Calculated properties

At the rev-vdW-DF2 level, Ge₄SeSTe₂ (Pm) (1 + 1 superlattice) shows a volume of 26 Å³/atom.